* HfCsIO6 (Imma): DFT (r2SCAN) crystallographic density Dx 6.19 g/cm³, energy relative to competing phases 50 meV atom⁻¹, cohesive energy of the solid 4.60 eV/atom
* Sn8GaGe (I-4): DFT (r2SCAN) crystallographic density Dx 7.05 g/cm³, energy relative to competing phases 164 meV atom⁻¹, cohesive energy of the solid 3.12 eV/atom, D(EF) 0.43 per eV per atom
* Al4O9B2 (Cmc21): DFT (r2SCAN) crystallographic density Dx 3.02 g/cm³, energy relative to competing phases 29 meV atom⁻¹, cohesive energy of the solid 6.53 eV/atom
* HfCu2Te3 (C2/m): DFT (r2SCAN) crystallographic density Dx 7.59 g/cm³, energy relative to competing phases -24 meV atom⁻¹, cohesive energy of the solid 4.05 eV/atom
* TiCdBaSe4 (I-4): DFT (r2SCAN) crystallographic density Dx 4.72 g/cm³, energy relative to competing phases 84 meV atom⁻¹, cohesive energy of the solid 3.96 eV/atom
* Al2BP3O12 (C2): DFT (r2SCAN) crystallographic density Dx 2.10 g/cm³, cohesive energy of the solid 5.90 eV/atom
* Ta2TiSe6 (P-31m): optB86b-vdW crystallographic density Dx 7.50 g/cm³, energy relative to competing phases 8 meV atom⁻¹, D(EF) 0.49 per eV per atom
* GaAuLi (F-43m): DFT (r2SCAN) crystallographic density Dx 8.25 g/cm³, energy relative to competing phases 137 meV atom⁻¹, cohesive energy of the solid 2.97 eV/atom, D(EF) 0.42 per eV per atom
* Ga4Ni3Na8 (P4/nmm): r²SCAN+rVV10 crystallographic density Dx 2.75 g/cm³, energy relative to competing phases 77 meV atom⁻¹, D(EF) 0.43 per eV per atom
* Mo6TlS8 (R-3): DFT (r2SCAN) crystallographic density Dx 5.86 g/cm³, energy relative to competing phases 35 meV atom⁻¹, cohesive energy of the solid 4.74 eV/atom, D(EF) 0.67 per eV per atom
* SnInAuTe4 (I-4): r²SCAN+rVV10 crystallographic density Dx 6.56 g/cm³, cohesive energy of the solid 3.07 eV/atom
* ZnSi2As2 (I41/amd): DFT (r2SCAN) crystallographic density Dx 4.24 g/cm³, energy relative to competing phases 48 meV atom⁻¹, cohesive energy of the solid 3.49 eV/atom, D(EF) 0.01 per eV per atom